Computed values

formula  space group  case  theory  remark  result
Hf3ZrPd2(110)  P4mm  4.6 Å thick  HSE06  -  average DOS within approximately ±0.2 eV of the Fermi level 0.685 states/eV per atom
MgPSe3  -  Si_P in a sheet, 25% Si doping  HSE06  doubtful  E_vac − EF 6.72 eV
Ta4WMo  P4/mmm  (110) surface, 9.1 Å film  r2SCAN  -  mean nearest-neighbour (NN) spacing 2.699 Å; film thickness (nucleus to nucleus) 6.745 Å; smallest interatomic separation 2.669 Å
Pt5NiCu4  P4/mmm  (110) surface, 7.7 Å film  HSE06  -  calculated energy gap 0.00 eV
CaNiAgGe(101)  P4/nmm  11.0 Å thick  MS1  -  E_vac − EF 3.37 eV
In2PSb  -  (110) film, about 9 Å thick, with As for the outermost P  PBEsol  -  ionization potential (IP) 4.78 eV
Ag4Br3I  I-42m  -  r2SCAN  -  lattice parameter a 6.327 Å; unit-cell edge length c 12.63 Å
TiCu2Al4  R3m  -  PET-OMAD-S (machine-learned potential)  without LO-TO splitting  maximum zone-center phonon frequency (no LO-TO splitting) 339 1/cm
Sr4AlIn3  Pm  -  PBEsol  -  average DOS within approximately ±0.4 eV of the Fermi level 0.578 states/eV per atom; maximum zone-centre vibrational frequency of the computational cell 243.6 1/cm
PtS2Cl2  C2/m  sheet, 4 layers  LDA  -  calculated energy gap 0.61 eV
Ta4VN5  P-6m2  -  mTASK  -  average DOS within approximately ±0.4 eV of the Fermi level 0.060 states/eV per atom
Co2AuCu3Sn6  P312  Ni_Co (next to 2 Cu and 6 Sn), substitution level 1/6  LDA  doubtful: it includes the strain energy of another functional's geometry  substitution energy E_sub -0.23 eV